Calculated properties

r²SCAN predicts that Ga3BN3P [Cm] (at 6 GPa) has a cell volume per atom of 11 Å3/atom. PET-OMAD-S+D3(BJ) (machine-learned potential) gives orthorhombic In₃PAs₂ [Imm2] a cell volume per atom of 26 Å3/atom.